Calculated properties

Compound; Space group; Functional; Highest polar longitudinal frequency [cm-1]
Sn2MgLa6S14; P3, #143; r2SCAN; 404
BiSrO3; P21/c, #14; r2SCAN; 540
SrMg3C4O12; R32, #155; r2SCAN; 1627
CuAlCl4; Pna21; r2SCAN and r2SCAN+rVV10; 522
cubic Ca3AsN; -; r2SCAN; 475
FeKH4P4O14; P-1, #2; r2SCAN+U+rVV10 and HSE06; 3017
ScGdS3; Pnma, #62; r2SCAN and PBEsol; 377
SnAg2Se2S; Cmc21, #36; r2SCAN and r2SCAN+rVV10; 321
BaCa2F6; C2/m; r2SCAN; 476
gadolinite (FeBe2Y2Si2O10); -; r2SCAN+U and HSE06; 1106
AlC4N2H4Br3; C2/c, #15; r2SCAN and r2SCAN+rVV10; 3208
K2NiF4-type dicalcium germanate; -; r2SCAN; 808
SrTe3O8; P42/m, #84; r2SCAN; 731
molybdic anhydride (MoO3); P-1, #2; r2SCAN; 1012
gadolinium ferrite (GdFeO3); Pnma, #62; r2SCAN+U and HSE06; 651
Sn3Sr2O8; P63mc, #186; r2SCAN; 654
TiNd2O5; Pnma, #62; r2SCAN; 868
BaMnAs2O8; C2/m, #12; r2SCAN+U and HSE06; 935
Y2O2Se; P63/mmc; r2SCAN; 566
Nd2(C3H2O6)3·6H2O; R32, #155; r2SCAN and r2SCAN+rVV10; 3609
Ga2Os; Fddd, #70; r2SCAN; 284
Sm(SeO3)Cl; Pnma; r2SCAN; 903
Ga6La4O15; Ima2, #46; r2SCAN; 761
Cu2AgPSe4; I-42m, #121; r2SCAN; 375
chalcopyrite cadmium germanium diphosphide; I-42d, #122; r2SCAN; 393
Sr3Ge2B6O16; P-1; r2SCAN; 1432
Mo2Mg4O9; C2/c, #15; r2SCAN+U and HSE06; 843
Mg2SiSe4; I-42m, #121; r2SCAN and r2SCAN+rVV10; 461
MnPtHfO6; P42nm; r2SCAN+U and HSE06; 781
BiAuS2; R-3m; r2SCAN and r2SCAN+rVV10; 383
ScLa3S6; Pnnm, #58; r2SCAN; 396
orthorhombic copper metagermanate; -; PBEsol+U; 833